Measurements on unstrained PbI2 (P-3m1) find a band gap of 2.3 eV. 2H-lead iodide (under biaxial strain of -1.2% in the (0001) plane) was studied in PBEsol+D3(BJ), where its theoretical lowest direct bandgap equals 1.912 eV.

Sb4S4BrI3 [Pm] (+0.5% uniaxial strain along [001]) was studied in PBE+D3(BJ), where its unit cell dimension a equals 8.378 Å, its b-axis length equals 4.021 Å, its c-axis length equals 10.07 Å, its crystallographic density D_x equals 5.268 g/cm3, its nearest-neighbor distance averaged over all atoms equals 2.698 Å and its shortest S–neighbor distance in the first coordination shell equals 2.505 Å.

Within RPBE, Mn2BiI [P3m1] is found to have a mean atomic volume of 28.4 Å^3/atom.

Ti2TaWCo8 [R3m] (+2% biaxial strain in the (0001) plane, other dimensions held) was studied in EAM (force field), where its energy difference ΔE with respect to the unstrained lattice equals 12.96 meV per atom and its mean in-plane normal stress in the tension-positive convention equals 7.545 GPa.